Calculated properties

low-density amorphous structure of InGaZnO4 at 4.75 grams per cubic centimetre, O atom (bonded to 1 In, 1 Ga and 1 Zn at 1.83 to 2.09 Å) (the lower in coupling of 2 such), sample 7, generated by quenching, no defect introduced by LAK on r2SCAN geometries (remark: such values missed their lab check; a learned potential made the glass) → ¹⁷O quadrupole coupling constant (C_Q) 3.64 MHz